Compound  Symmetry  Method  Result
Ni5Au7AgSb3  Amm2  r2SCAN+rVV10  electronic density of states near the Fermi level (within about 0.4 eV) 0.602 states/eV per atom
PbZnSSe  P4/mmm  r2SCAN  formation enthalpy -0.5 eV per atom